DFT results

We ran r2SCAN meta-GGA on NiPdPt$_{2}$ in P4/mmm, No. 123 and found that its mass per unit volume is 16.32 g cm⁻³, its formation energy ΔE$_{cp}$ relative to the most competing phases is -13 meV per atom, its atomization energy per atom is 5.15 eV atom⁻¹ and its density of states at the Fermi level is 0.70 per eV per atom. We ran r2SCAN meta-GGA on AgVO$_{3}$ in Pnma, No. 62 and found that its mass per unit volume is 4.76 g cm⁻³ and its atomization energy per atom is 5.02 eV atom⁻¹. Experimentally, AgVO3 (orthorhombic) has a density of 5200 kg/m³.